Computed values

With RPBE, we obtain for Ca diffusion in bulk fcc Rh (remark: the same calculation in r2SCAN missed its lab check) a Ca–V pair migration energy (Rh sites) of 1.67 eV.